Simulation summary

r²SCAN+SOC run on Ba3SiO [Imma, no. 74] (remark: The undoped crystal's own electrons and holes change the coefficient by 10 μV/K or more up to 10¹⁸ per cm³ at 300 K, up to 10¹⁹ at 600 K and up to 10²⁰ at 900 K, and the second set's often at heavier doping and lower temperature too. Those values hang on the gap, and on giving electrons and holes the same relaxation time. r2SCAN usually makes a gap too narrow. HSE06 gives these bands a gap of 0.34 eV) finished: undoped Seebeck coefficient (c, 300 K) = 279 μV/K, undoped Seebeck coefficient (c, 600 K) = 116 μV/K, undoped Seebeck coefficient (c, 900 K) = 60 μV/K
r²SCAN+SOC run on Cu2CdSiSe4 [Pmn21, no. 31] (remark: The undoped crystal's own electrons and holes change the coefficient by 10 μV/K or more up to 10¹⁸ per cm³ at 900 K, and the second set's often at heavier doping and lower temperature too. Those values hang on the gap, and on giving electrons and holes the same relaxation time. r2SCAN usually makes a gap too narrow. HSE06 gives these bands a gap of 1.53 eV) finished: undoped Seebeck coefficient (600 K) = -518 μV/K, undoped Seebeck coefficient (900 K) = -356 μV/K
HSE06+SOC run on LaMg3Sb3 [R-3, no. 148] finished: undoped Seebeck coefficient (a, 600 K) = -267 μV/K, undoped Seebeck coefficient (a, 900 K) = -166 μV/K, undoped Seebeck coefficient (c, 600 K) = 836 μV/K, undoped Seebeck coefficient (c, 900 K) = 589 μV/K
HSE06+SOC run on orthorhombic palladium diselenide [Pbca, no. 61] finished: undoped Seebeck coefficient (a, 300 K) = -909 μV/K, undoped Seebeck coefficient (a, 600 K) = -485 μV/K, undoped Seebeck coefficient (a, 900 K) = -330 μV/K, undoped Seebeck coefficient (b, 300 K) = -840 μV/K, undoped Seebeck coefficient (b, 600 K) = -474 μV/K, undoped Seebeck coefficient (b, 900 K) = -345 μV/K
r²SCAN+SOC run on LaIrSi-type BaPtAs (remark: The undoped crystal's own electrons and holes change the coefficient by 10 μV/K or more up to 10²¹ per cm³ at 300 K, up to 10²¹ at 600 K and up to 10²¹ at 900 K, and the second set's often at heavier doping and lower temperature too. Those values, of which some even have their sign reversed, hang on the overlap, and on giving electrons and holes the same relaxation time. r2SCAN can close a real gap. HSE06 gives these bands no gap) finished: undoped Seebeck coefficient (300 K) = 22 μV/K, undoped Seebeck coefficient (600 K) = 9 μV/K, undoped Seebeck coefficient (900 K) = -8 μV/K
r²SCAN+SOC run on Ba2HfZrS6 [Fm-3m, no. 225] (remark: The undoped crystal's own electrons and holes change the coefficient by 10 μV/K or more up to 10¹⁹ per cm³ at 900 K, and the second set's often at heavier doping and lower temperature too. Those values, of which some even have their sign reversed, hang on the gap, and on giving electrons and holes the same relaxation time. r2SCAN usually makes a gap too narrow. HSE06 gives these bands a gap of 1.25 eV) finished: undoped Seebeck coefficient (600 K) = -383 μV/K, undoped Seebeck coefficient (900 K) = -270 μV/K
r²SCAN+SOC run on CuGa2AsTe2 [I-4m2, no. 119] (remark: The undoped crystal's own electrons and holes change the coefficient by 10 μV/K or more up to 10¹⁹ per cm³ at 600 K and up to 10¹⁹ at 900 K, and the second set's often at heavier doping and lower temperature too. Those values, of which some even have their sign reversed, hang on the gap, and on giving electrons and holes the same relaxation time. r2SCAN usually makes a gap too narrow. HSE06 gives these bands a gap of 0.77 eV) finished: undoped Seebeck coefficient (300 K) = -360 μV/K, undoped Seebeck coefficient (600 K) = -230 μV/K, undoped Seebeck coefficient (900 K) = -184 μV/K
r²SCAN+SOC run on CdAl4As4Se [R3m, no. 160] finished: undoped Seebeck coefficient (900 K) = -515 μV/K
r²SCAN+SOC run on AgCuHgSnS4 [I-4] (remark: The undoped crystal's own electrons and holes change the coefficient by 10 μV/K or more up to 10¹⁹ per cm³ at 300 K, up to 10²⁰ at 600 K and up to 10²⁰ at 900 K, and the second set's often at heavier doping and lower temperature too. Those values, of which some even have their sign reversed, hang on the gap, and on giving electrons and holes the same relaxation time. r2SCAN usually makes a gap too narrow. HSE06 gives these bands a gap of 0.72 eV) finished: undoped Seebeck coefficient (300 K) = -73 μV/K, undoped Seebeck coefficient (600 K) = -60 μV/K, undoped Seebeck coefficient (900 K) = -53 μV/K
r²SCAN+SOC run on Cu2ZnSnTe2Se2 [Fmm2, no. 42] (remark: The undoped crystal's own electrons and holes change the coefficient by 10 μV/K or more up to 10²⁰ per cm³ at 300 K, up to 10²⁰ at 600 K and up to 10²¹ at 900 K, and the second set's often at heavier doping and lower temperature too. Those values hang on the overlap, and on giving electrons and holes the same relaxation time. r2SCAN can close a real gap. HSE06 gives these bands a gap of 0.19 eV) finished: undoped Seebeck coefficient (c, 300 K) = 25 μV/K, undoped Seebeck coefficient (c, 600 K) = 23 μV/K, undoped Seebeck coefficient (c, 900 K) = 22 μV/K
r²SCAN+SOC run on In2SeS2 [P-3m1, no. 164] (remark: The undoped crystal's own electrons and holes change the coefficient by 10 μV/K or more up to 10¹⁸ per cm³ at 600 K and up to 10²⁰ at 900 K, and the second set's often at heavier doping and lower temperature too. Those values, of which some even have their sign reversed, hang on the gap, and on giving electrons and holes the same relaxation time. r2SCAN usually makes a gap too narrow. HSE06 gives these bands a gap of 1.02 eV) finished: undoped Seebeck coefficient (600 K) = -337 μV/K, undoped Seebeck coefficient (900 K) = -239 μV/K
r²SCAN+SOC run on SnGe7Te8 [R3m] (remark: The undoped crystal's own electrons and holes change the coefficient by 10 μV/K or more up to 10¹⁸ per cm³ at 600 K and up to 10¹⁹ at 900 K, and the second set's often at heavier doping and lower temperature too. Those values hang on the gap, and on giving electrons and holes the same relaxation time. r2SCAN usually makes a gap too narrow. HSE06 gives these bands a gap of 0.53 eV) finished: undoped Seebeck coefficient (300 K) = 104 μV/K, undoped Seebeck coefficient (600 K) = 90 μV/K, undoped Seebeck coefficient (900 K) = 66 μV/K
r²SCAN+SOC run on ordered SnTe0.2Se0.8 [C2/m, no. 12] (remark: The undoped crystal's own electrons and holes change the coefficient by 10 μV/K or more up to 10¹⁸ per cm³ at 300 K, up to 10¹⁹ at 600 K and up to 10²⁰ at 900 K, and the second set's often at heavier doping and lower temperature too. Those values, of which some even have their sign reversed, hang on the gap, and on giving electrons and holes the same relaxation time. r2SCAN usually makes a gap too narrow. HSE06 gives these bands a gap of 0.14 eV) finished: undoped Seebeck coefficient (third, 300 K) = -49 μV/K, undoped Seebeck coefficient (third, 600 K) = -17 μV/K, undoped Seebeck coefficient (third, 900 K) = -8 μV/K
HSE06+SOC run on Cu2CdGeSeS3 [Cm, no. 8] finished: undoped Seebeck coefficient (best conducting, 900 K) = -479 μV/K, undoped Seebeck coefficient (second, 900 K) = -398 μV/K, undoped Seebeck coefficient (third, 900 K) = -512 μV/K
HSE06+SOC run on Hg2ZnTe3 [Cc] finished: undoped Seebeck coefficient (best conducting, 300 K) = -497 μV/K, undoped Seebeck coefficient (best conducting, 600 K) = -245 μV/K, undoped Seebeck coefficient (best conducting, 900 K) = -164 μV/K, undoped Seebeck coefficient (second, 300 K) = -514 μV/K, undoped Seebeck coefficient (second, 600 K) = -250 μV/K, undoped Seebeck coefficient (second, 900 K) = -168 μV/K
r²SCAN+SOC run on NaSmTe2 [R-3m, no. 166] (remark: The undoped crystal's own electrons and holes change the coefficient by 10 μV/K or more up to 10¹⁸ per cm³ at 900 K, and the second set's often at heavier doping and lower temperature too. Those values hang on the gap, and on giving electrons and holes the same relaxation time. r2SCAN usually makes a gap too narrow. In the DFT code and without spin-orbit coupling, HSE06 gives these bands a gap of 1.72 eV) finished: undoped Seebeck coefficient (600 K) = -145 μV/K, undoped Seebeck coefficient (900 K) = -136 μV/K